Simulation summary

We ran r²SCAN ΔSCF on In on Si's site next to In on Si's site in diamond cubic Si in Fd-3m (charge 0, atom: In with 3 Si at 2.49 to 2.50 Å and 1 In at 3.00 Å, part of the defect) (remark: such values missed their lab check, which had only other elements; one k-point can split like atoms by about 0.3 eV) and found that its initial-state term of ΔEB(In 3d) (reference: In on the Si site, defect charge -1) is 1.05 eV.